First-principles data

Calculations on Ni3Au2Zn3 (P-4m2, No. 115) (uniaxial strain ∥ [001]: +1.5%) with r2SCAN yield a V/N of 13.3 Å3/atom. With LDA, we obtain for Li3AsO4 (P-43n) (+3% biaxial strain in the (001) plane) a V/N of 10.4 Å3/atom. With PET-OMat-S (machine-learned potential), we obtain for V2Fe (P-3m1, No. 164) a V/N of 12.2 Å3/atom. With HSE06, we obtain for CaZnBiSb (I4/mmm) (-1% biaxial strain in the (100) plane) a V/N of 26.6 Å3/atom. With MACE-MPA-0 (machine-learned potential), we obtain for MgScIr4 (F-43m, No. 216) a V/N of 16.5 Å3/atom. Calculations on HfSi5N8 (I-4, No. 82) (+2% isotropic strain within the (001) plane) with r2SCAN yield a V/N of 10.6 Å3/atom. With rev-vdW-DF2, we obtain for ZrSn3Te8 (Cm, No. 8) a V/N of 31.6 Å3/atom. Calculations on Mn5Ge (R32) with PBEsol (remark: not the ground state) yield a V/N of 10.9 Å3/atom.